Simulation summary

compound, symmetry, system, method, remark, result
NbRb2S4V, "P-6m2, hexagonal", -, r²SCAN, -, elastic stiffness coefficient c44 43.27 GPa; Hill-averaged Poisson ratio 0.231; longitudinal sound velocity vl (polycrystalline) 5.525 km s⁻¹; transverse acoustic velocity vT in polycrystalline form 3.266 km s⁻¹; θD from elastic constants 393.4 K
PtS6Ti2, "P-3m1, trigonal", in the unit cell of Hf2PtS6, rev-vdW-DF2, "doubtful: a control may not isolate what it is meant to, or may not be quite as described", elastic stiffness coefficient c44 10.82 GPa
As4GeSnZn2, "I-42m, tetragonal", -, MACE-MPA-0 (machine-learned potential), -, elastic stiffness coefficient c44 32.84 GPa; Hill-averaged Poisson ratio 0.316; longitudinal sound velocity vl (polycrystalline) 4.246 km s⁻¹; transverse acoustic velocity vT in polycrystalline form 2.201 km s⁻¹; θD from elastic constants 251.4 K
Ca2Co3P, "R-3m, rhombohedral", -, PET-OMat-S (machine-learned potential), -, elastic stiffness coefficient c44 21.00 GPa; Hill-averaged Poisson ratio 0.370; longitudinal sound velocity vl (polycrystalline) 4.942 km s⁻¹; transverse acoustic velocity vT in polycrystalline form 2.247 km s⁻¹; θD from elastic constants 306.7 K